First-principles data

crystal & space group & case & functional & remark & result \\
\hline
the gas-phase ligand exchange ZrF4 + SiH2Cl2 → ZrClF3 + SiH2ClF & - & - & ωB97M-V//ωB97X-D3(BJ) & not checked against measurements & activation enthalpy at 298 K (from separated reactants, singlet path) 28.3 kJ/mol \\
amorphous Al2O3 surface bearing 7.2 OH groups per nm² & - & reaction [C6H6N]* + Mo(PhEt)2 → [C6H6N]Mo(PhEt)* + PhEt (Mo(PhEt)2 = bis(ethylbenzene)molybdenum) at a full inhibitor layer of aniline (bound by aniline + OH* → C6H6N* + H2O; 4.5 per nm²), 1.11 nm² slab cell, gas phase at 10 Pa & transition-state theory on r2SCAN+rVV10 & not checked against measurements; one patch of a glass that a learned potential made; the slab has a lower form; with estimated vibrations & Arrhenius activation energy of desorption of the gaseous product (250 °C) 0.51 eV; log10 of the prefactor of desorption of the gaseous product in s⁻¹ (250 °C) 16.7; log10 of the rate constant of desorption of the gaseous product in s⁻¹ (250 °C) 11.8 \\
NbAs & No. 109 & isolated [110] nanowire with a diameter of 0.43 nm, made, Nb2As2 per period, 4 atoms in total & PBEsol on rescaled r2SCAN geometries & this method missed its lab check on elements' work functions & work function 4.51 eV \\
bare Mo(110) versus amorphous Si3N4 with 4.3 NH2 and 4.3 NH per nm² & - & initial uptake of tricarbonyl(cycloheptatriene)molybdenum after the inhibitor aniline (100 Pa; a full layer wherever it stays), precursor at 10 Pa & transition-state theory on optB88-vdW//r2SCAN+rVV10 (no better than guessing on published processes) & r2SCAN+rVV10 missed its lab check on sticking probabilities; first steps on ideal surfaces, not a film's selectivity; one patch of a glass that a learned potential made; the slab has a lower form; this approach missed its lab check on selectivity; uptake on Mo(110) is rough & log10 of the uptake rate on Mo(110) over that on Si3N4 (150 °C) -10.6; log10 of the uptake rate on Mo(110) over that on Si3N4 (250 °C) -9.1; log10 of the uptake rate on Mo(110) over that on Si3N4 (350 °C) -8.5 \\
threefold-coordinated N with a dangling bond (bonded to three Ga) near the SiO2/GaN(1-100) interface & - & 0.8 Å into the GaN from interface 1, total charge 0, reaction: N• + H2 → N-H + H & r2SCAN+rVV10 & one path at one site in one model; not checked against measurements & forward barrier 0.06 eV \\
La-doped, O-deficient tetragonal ZrO2 (P42/nmc) with La on 6.25% of cation sites and compensating vacancies on 1.56% of O sites & - & in-plane lattice fixed to the polar phase's (111) plane at +3% biaxial strain, most stable orientation of this phase, one Zr30La2O63 special quasirandom structure & HSE06 on r2SCAN+rVV10 geometries & not checked against measurements; the tetragonal cell is distorted, and is tetragonal only on average & calculated band gap (counting any defect levels) 5.38 eV \\
amorphous InGaZnO4 of low density (4.75 g/cm³) & - & 24 Ga atoms, defect-free, quenched sample 1 & r2SCAN with semicore states & such values missed their lab check; a learned potential made the glass & mean size of the quadrupole coupling C_Q of ⁷¹Ga (over all) 18.8 MHz; mean size of the quadrupole coupling C_Q of ⁷¹Ga (over the 22 bonded to 4 O) 19.4 MHz \\
gas-phase dissociation HfCpCl2⁻ → HfCpCl⁻ + Cl & - & - & ωB97M-V//ωB97X-D3(BJ) & not checked against measurements; a ground state's spin is unsure & dissociation energy at 0 K 5.28 eV \\
isolated slab with 8 metal-atom layers built from bulk ferroelectric Pca21 HfO2 in the (101) orientation & - & c as the polar axis, uptake of 1 HF per surface in a 36 Å² cell & HSE06 on r2SCAN+rVV10 geometries & not checked against measurements; sensitive to the arrangement of H; the k-mesh can miss a band edge & ionisation energy (polarization's positive face) 6.25 eV; ionisation energy (polarization's negative face) 9.03 eV; electron affinity (polarization's positive face) 1.93 eV; electron affinity (polarization's negative face) 4.71 eV; calculated band gap (counting any surface states) 4.32 eV \\
the reaction cyclo[CCCH2CH2CHCHCHCH2]* → cyclo[CCCH2CHCHCHCHCH2]* + H* on Al/Ir-terminated IrAl(110) & - & - & harmonic transition-state theory on RPBE//rev-vdW-DF2 & - & log10 of the forward rate constant in s⁻¹ (200 °C) 6.1; log10 of the forward rate constant in s⁻¹ (300 °C) 7.4; log10 of the forward rate constant in s⁻¹ (400 °C) 8.3; log10 of the backward rate constant in s⁻¹ (300 °C, per site at unit coverages) 2.3 \\
a-GaZnO (Ga:Zn = 2:1) & - & O atom (neighbours Ga at 1.91 Å (which has 3 O), Ga at 1.98 Å (4 O), Zn at 2.09 Å (4 O), Zn at 2.28 Å (4 O); 3.56 Å from the defect) at an O vacancy holding one H (charge 0; as H on metal; the missing O was bonded to 2 Ga and 1 Zn; nearest metals Ga at 1.7 Å, Ga at 2.1 Å, Zn at 2.2 Å, Ga at 3.1 Å and Ga at 3.3 Å) & LAK on r2SCAN geometries & a learned potential made the glass; it may ionize in a larger cell; this form is never the stable one in HSE06 & net s spin on the atom (in its PAW sphere) 0.013 electrons; net p spin on the atom (in its PAW sphere) 0.073 electrons \\
•N=Si2 center near the Si3N4 interface with polar GaN surfaces & - & 2.4 Å into the amorphous Si3N4 from interface 2, the N face, (000-1), of GaN against Si3N4, total charge +1, reaction: N-H + H on an anion → bare N + H2 & r²SCAN & one path at one site in one model; a lower spin state wasn't relaxed; only H's modes are counted; not checked against measurements & zero-point correction to the forward barrier (with hydrogen) -0.331 eV; zero-point correction to the forward barrier (with deuterium) -0.234 eV; zero-point correction to the reverse barrier (with hydrogen) -0.102 eV; zero-point correction to the reverse barrier (with deuterium) -0.072 eV; zero-point correction to the reaction energy (with hydrogen) -0.229 eV; zero-point correction to the reaction energy (with deuterium) -0.162 eV \\
the gas-phase ion-pair formation e⁻ + SnCl3(OSiH3) → SnCl2(OSiH3)⁺ + Cl⁻ + e⁻ & - & - & PBE0-D3(BJ)//ωB97X-D3(BJ) & not checked against measurements & thermochemical threshold energy at 0 K 8.44 eV \\
bare W(110) & - & reaction [C4H11O3P]* + Mo(CO)6 → [C4H11O3P]Mo(CO)5* + CO at a full inhibitor layer of butylphosphonic acid (bound by BuPO3H2 → PC4H10O3* + ½ H2; 5.4 per nm²), 1.48 nm² cell, gas at 10 Pa & transition-state theory on rev-vdW-DF2//r2SCAN+rVV10 & not checked against measurements; from a constrained structure, not a true saddle; the final products' energy is unknown; with estimated vibrations & log10 of the net rate per site in s⁻¹, ignoring competing reactions (150 °C) -64.0; log10 of the net rate per site in s⁻¹, ignoring competing reactions (250 °C) -52.3; log10 of the net rate per site in s⁻¹, ignoring competing reactions (350 °C) -44.3 \\
gaseous tetrakis(ethylmethylamido)titanium (Ti(NEtMe)4) & - & Ti atom (bonded to 4 N), isolated molecule & PBEsol ΔSCF on r2SCAN+rVV10 geometries & less sure for a transition metal in a compound & core-level Ti 2p3/2 binding-energy shift (relative to Ti bonded to 4 Cl in gaseous TiCl4) -4.35 eV \\
anatase TiO2 with 1 Mg for Ti and 2 Ta for Ti in 8 formula units & - & lowest arrangement found, stress-free, space group Cm, the ideal anatase cell's axes a ≤ b, single domain at 0 K and fixed strain & LDA & the same calculation in r2SCAN+rVV10 missed its lab check & permittivity between fields of ±1 MV/cm (along b) 55.4; polarization induced by 1 MV/cm (along b, in the stiffer sense) 4.76 μC/cm²; energy density stored at 1 MV/cm (along b, in the stiffer sense) 2.29 J/cm³; polarization induced by 1 MV/cm (along b, in the softer sense) 4.87 μC/cm²; energy density stored at 1 MV/cm (along b, in the softer sense) 2.36 J/cm³ \\
amorphous In-Ga-Zn-O (In:Ga:Zn = 5:1:3) & - & In atom (bonded to 5 O; 2.87 Å from the defect) at interstitial H (charge +1; as a hydroxyl; nearest metals Zn at 2.2 Å, Ga at 2.4 Å, In at 2.5 Å, In at 2.8 Å and In at 2.9 Å) & LAK on r2SCAN geometries & such values missed their lab check, which had only other elements; a learned potential made the glass & quadrupole coupling C_Q of ¹¹⁵In 268 MHz \\
monolayer of MoSe2 atop a polar Ga2Se3 monolayer isostructural with α-In2Se3 & - & 2×2 on √3×√3 R30°, polar layer lattice-matched by strain and polarized away from MoSe2, contact on its octahedral side & HSE06 on r2SCAN+rVV10 geometries & not checked against measurements & calculated band gap 0.91 eV \\
β-Si3N4(0001) surface bearing 6.0 OH and 6.0 NH per nm², with adsorbed Si2Cl6 & - & intact molecule, surface coverage 0.67 nm^-2 & r2SCAN+rVV10 & partly dissociated, with a bond stretched by over 18%; the surface is metastable, as it has a lower form; a bond of the surface opens & net Bader charge on the adsorbate 0.06 e; vacuum level shift on adsorption 0.33 eV \\
amorphous In-Ga-Zn-O (In:Ga:Zn = 5:1:6) & - & O atom (neighbours Ga at 1.82 Å (which has 4 O), Zn at 1.90 Å (4 O), Zn at 1.95 Å (5 O)), undefected host, quenched structure no. 2, broadening width 1 eV, energies corrected to reproduce the experimental peak in ZnO & r2SCAN with a full core hole & not checked against measurements; a learned potential made the glass & peak cross-section of the O K-edge absorption (1st of 3 peaks) 0.98 Mb; peak cross-section of the O K-edge absorption (2nd of 3 peaks) 0.79 Mb; peak cross-section of the O K-edge absorption (3rd of 3 peaks) 0.82 Mb \\
gaseous Ru(C2H4)⁻ & - & doublet, anion of: (ethylene)ruthenium & ωB97X-D3(BJ) & - & zero-point energy 1.405 eV; lowest harmonic wavenumber 474 cm-1; highest harmonic wavenumber 3121 cm-1 \\
Si DB with Si_2O backbonding near the SiO2/Si(001) interface & - & 1.2 Å into the Si from interface 1, total charge 0, reaction: Si• + H2O → Si-OH + H & LC-ωPBE & one path at one site in one model; the released atom ends up bonded, not free; an end point may not be fully relaxed; more than one step, with one saddle converged; the path dips below its start; not checked against measurements & forward barrier 0.69 eV \\
interstitial H near the a-Al2O3/a-InGaZn4O7 interface & - & within amorphous InGaZn4O7, 1.2 Å off interface 1, attached to 1 O in charge state q = +1, to 1 In in charge state q = -1, electron chemical potential at the VBM of a-InGaZn4O7, H2 molecules as reference & r²SCAN & one site in one model; not checked against measurements & formation energy (charge 0) 2.30 eV; formation energy (charge -1) 3.19 eV \\
AlN & No. 186 & decohesion at a (10-10) layer of interstitial hydrogen atoms, WZ phase, H coverage of the plane 1.62 nm⁻² = 1 per 4 primitive surface cells, cell charge q = 0, interlayer distance at the cut 1.79 Å, both surfaces Al–N terminated & r²SCAN & on a k-mesh that may miss the band edges & calculated band gap (at a rigid opening of 0.25 Å) 1.84 eV; calculated band gap (at a rigid opening of 0.45 Å) 1.83 eV; calculated band gap (at a rigid opening of 0.65 Å) 1.77 eV; calculated band gap (at a rigid opening of 0.9 Å) 1.64 eV; calculated band gap (at a rigid opening of 1.4 Å) 1.36 eV; calculated band gap (at a rigid opening of 2.2 Å) 1.17 eV \\